## amorphous-phase Nb₂O₅, one triplet O2 molecule, at one cell's bottleneck, in a ring of 7 Nb and 7 O atoms, centred 2.05 Å from the nearest atom of the undisturbed glass, closest contact O to O 2.31 Å
r2SCAN+rVV10 results
remark: a learned potential made the glass; bonds of the glass change; the search can miss sites where the gas takes an electron or reacts
length of the hop over the barrier: 4.9 Å
largest net move of an atom of the glass in the hop over the barrier: 0.6 Å
barrier of that single hop from its shallower side (at coarser settings): 0.18 eV
barrier of that single hop from its deeper side (at coarser settings): 0.95 eV

## amorphous-phase SnO₂, one Ne atom, at one cell's bottleneck, in a ring of 5 Sn and 5 O atoms, centred 1.64 Å from the nearest atom of the undisturbed glass, closest contact Ne to O 2.19 Å
r2SCAN+rVV10 results
remark: a learned potential made the glass
length of the hop over the barrier: 5.0 Å
largest net move of an atom of the glass in the hop over the barrier: 0.3 Å
barrier of that single hop from its shallower side (at coarser settings): 0.82 eV
barrier of that single hop from its deeper side (at coarser settings): 2.12 eV